DFT results

formula & space group & system & method & remark & result \\
\hline
CrMo$_{2}$N$_{2}$Ta & P4mm, No. 99 & neutral Cr-site vacancy, supercell size: 24 atoms & r²SCAN & - & density of electronic states g(E) within roughly 0.4 eV on either side of the Fermi level 0.407 states/eV per atom; near-E$_{F}$ spin polarization -11.41 %; total magnetization of the cell 5.859 Bohr magnetons; maximum atom-resolved spin moment 2.296 Bohr magnetons \\
Fe3Co2Ni5 & P3m1 & - & MS-B86bl & - & density of electronic states g(E) within roughly 0.4 eV on either side of the Fermi level 0.947 states/eV per atom; near-E$_{F}$ spin polarization -60.91 %; maximum atom-resolved spin moment 2.610 Bohr magnetons \\
NbS$_{8}$Ta$_{2}$W & P-6m2, No. 187 & - & r²SCAN & - & density of electronic states g(E) within roughly 0.4 eV on either side of the Fermi level 0.486 states/eV per atom \\
Mg$_{5}$Ni & P-62m, No. 189 & Pt incorporated on the Ni sublattice, site fraction 1/6 & LAK & - & density of electronic states g(E) within roughly 0.4 eV on either side of the Fermi level 0.411 states/eV per atom \\
FeCu2Al4 & I4/mmm & Co substituting for Cu, 10% Co & PBEsol & - & density of electronic states g(E) within roughly 0.4 eV on either side of the Fermi level 0.504 states/eV per atom \\
Au$_{2}$SnTi & P4/mmm, No. 123 & - & SOGGA11 & - & density of electronic states g(E) within roughly 0.4 eV on either side of the Fermi level 0.687 states/eV per atom \\
Au$_{2}$CuSnTe$_{4}$ & I-42m, No. 121 & neutral H interstitial defect, supercell size: 32 atoms & WC & - & density of electronic states g(E) within roughly 0.4 eV on either side of the Fermi level 0.346 states/eV per atom \\
O$_{4}$WZr & I4$_{1}$/amd, No. 141 & neutral Zr on the W site, supercell size: 24 atoms & PBEsol & - & density of electronic states g(E) within roughly 0.4 eV on either side of the Fermi level 0.519 states/eV per atom \\
GeMg$_{2}$Sc & P4/mmm, No. 123 & - & HSE06 & - & density of electronic states g(E) within roughly 0.4 eV on either side of the Fermi level 0.287 states/eV per atom \\
Al$_{2}$Au$_{10}$Sr & P-1, No. 2 & - & MGGAC & - & density of electronic states g(E) within roughly 0.4 eV on either side of the Fermi level 0.269 states/eV per atom \\
NbSe$_{2}$ & P6$_{3}$/mmc, No. 194 & - & OFR2 & - & density of electronic states g(E) within roughly 0.4 eV on either side of the Fermi level 0.619 states/eV per atom \\
AsRh$_{4}$Sn$_{3}$ & Pm, No. 6 & - & AM05 & - & density of electronic states g(E) within roughly 0.4 eV on either side of the Fermi level 0.447 states/eV per atom \\
CuO$_{6}$SrTe & P312, No. 149 & neutral H interstitial defect, supercell size: 27 atoms & HSE06 & - & density of electronic states g(E) within roughly 0.4 eV on either side of the Fermi level 0.002 states/eV per atom; total magnetization of the cell 4 Bohr magnetons; maximum atom-resolved spin moment 1.103 Bohr magnetons \\
Ba2CaYTe4 & P2/m & - & AM05 & - & density of electronic states g(E) within roughly 0.4 eV on either side of the Fermi level 0.316 states/eV per atom \\
Al$_{2}$CuNi$_{3}$ & P4/mmm, No. 123 & - & WC & doubtful: the average over energy may be far from the value at the Fermi level itself, and can even change the other way & density of electronic states g(E) within roughly 0.4 eV on either side of the Fermi level 0.473 states/eV per atom \\
Cd$_{6}$LaY & P4/mmm, No. 123 & - & r2SCAN+D3(BJ) & - & density of electronic states g(E) within roughly 0.4 eV on either side of the Fermi level 0.336 states/eV per atom \\
Al$_{3}$GePd$_{3}$Pt & R3, No. 146 & In incorporated on the Pd sublattice, site fraction 1/12 & PBEsol & - & density of electronic states g(E) within roughly 0.4 eV on either side of the Fermi level 0.311 states/eV per atom \\
C$_{2}$HfN$_{5}$Zr$_{6}$ & Imm2, No. 44 & - & AM05 & - & density of electronic states g(E) within roughly 0.4 eV on either side of the Fermi level 0.276 states/eV per atom \\
Sc$_{2}$Te & I4/mmm, No. 139 & - & PBEsol & - & density of electronic states g(E) within roughly 0.4 eV on either side of the Fermi level 0.915 states/eV per atom \\
GdInMg & P-62m, No. 189 & neutral In-site vacancy (next to 3 Gd and 6 Mg), supercell size: 27 atoms & PBEsol & doubtful: the average over energy may be far from the value at the Fermi level itself, and can even change the other way & density of electronic states g(E) within roughly 0.4 eV on either side of the Fermi level 1.429 states/eV per atom; near-E$_{F}$ spin polarization -63.27 % \\
CrGaPd$_{14}$ & P4/mmm, No. 123 & neutral Pd-site vacancy (site 2 of 5), supercell size: 32 atoms & PBEsol & - & density of electronic states g(E) within roughly 0.4 eV on either side of the Fermi level 1.271 states/eV per atom; near-E$_{F}$ spin polarization 16.49 %; maximum atom-resolved spin moment 2.865 Bohr magnetons \\
AlCa$_{2}$Ga & Cmcm, No. 63 & - & r²SCAN & - & density of electronic states g(E) within roughly 0.4 eV on either side of the Fermi level 0.558 states/eV per atom \\
CHf$_{2}$N$_{3}$Nb$_{2}$ & P2/m, No. 10 & neutral C-site vacancy, supercell size: 32 atoms & r2SCAN+SOC & - & density of electronic states g(E) within roughly 0.4 eV on either side of the Fermi level 0.369 states/eV per atom \\
Hf$_{2}$Mg$_{2}$Pt$_{3}$ & R-3m, No. 166 & - & PBEsol & - & density of electronic states g(E) within roughly 0.4 eV on either side of the Fermi level 0.461 states/eV per atom \\